Computed values

At the PBE+D3(BJ) level, InAl4P3As2 [Cm] (remark: doubtful: it includes the strain energy of another functional's geometry) shows an E<sub>form</sub> of -0.43 eV atom⁻¹. According to PBEsol, NbTaC<sub>2</sub> (110) [P4/mmm, #123] (t<sub>film</sub> = 4.4 Å) has a computed band gap E<sub>g</sub> of 0.00 eV. According to PBEsol, Co2CuAu3In6 [P2/m] has a D(E) averaged from about 0.4 eV below to about 0.4 eV above E<sub>F</sub> of 0.497 states/eV per atom, a spin polarisation near the Fermi level of -23.09 %, a largest on-site spin moment of 0.782 μ_B and an enthalpy of mixing ΔH<sub>mix</sub> from the Cmmm end members CoAuIn<sub>2</sub> and CuAuIn<sub>2</sub> of -8.189 meV/atom. At the PBE level, ZnBi (001) [Pbca, #61] (t<sub>film</sub> = 8.5 Å) shows a computed band gap E<sub>g</sub> of 0.25 eV.